ZrSe₂ [#137] by optB88-vdW → formation energy -1.14 eV/atom
CuIn5Se8 [F-43m] by PET-OMAD-S (machine-learned potential) → formation energy -0.46 eV/atom